CuAu-ordered Ga₀.₅Al₀.₅As, substitutional Br impurity at the As site, an ordered alloy / HSE06 hybrid DFT / distance from the Br atom to its nearest neighbour, Al (charge +2) 2.63 Å / displacement of the Br atom from the lattice site (charge +2) 0.08 Å / distance from the Br atom to its nearest neighbour, Al (charge 0) 2.55 Å / displacement of the Br atom from the lattice site (charge 0) 0.11 Å
Al3YN4 (space group Cm), Br_N, ordered alloy, Wyckoff position 2a, coordinated by 4 Al at an average distance of 2.02 Å / r2SCAN meta-GGA / distance from the Br atom to its nearest neighbour, Al (charge +2) 2.48 Å / displacement of the Br atom from the lattice site (charge +2) 0.08 Å
Al3InP4 (space group P-43m), Br_P, alloy with an ordered atomic arrangement / HSE06 hybrid DFT / distance from the Br atom to its nearest neighbour, Al (charge +2) 2.70 Å / displacement of the Br atom from the lattice site (charge +2) 0.01 Å / distance from the Br atom to its nearest neighbour, Al (charge +1) 2.65 Å / displacement of the Br atom from the lattice site (charge +1) 0.00 Å / distance from the Br atom to its nearest neighbour, Al (charge 0) 2.44 Å / displacement of the Br atom from the lattice site (charge 0) 0.94 Å